Calculated properties

Task: estimate the r²SCAN result for the (10-10) surface plane of Nd<sub>3</sub>TiSb<sub>5</sub> [No. 193].
Answer: surface energy 0.55 J/m2

Q: What does r²SCAN give for C<sub>i</sub> in orthorhombic Ru<sub>2</sub>Si<sub>3</sub>?
A: The binding energy of one added C atom is -3.45 eV, the volume that one added C atom takes up is 8.4 Å³ and the change of the cell's net moment with one C atom added is 0.00 μB.

Q: What does r2SCAN with the RPA's correction give for Ni<sub>3</sub>Ga [No. 221]?
A: The mean energy of a set of vacancies with the RPA's correction is 1.62 eV.

Q: What does HSE06 give for NaCuTe<sub>2</sub> [No. 14]?
A: The calculated least direct gap is 1.01 eV and the calculated band gap with spin-orbit coupling is 0.62 eV.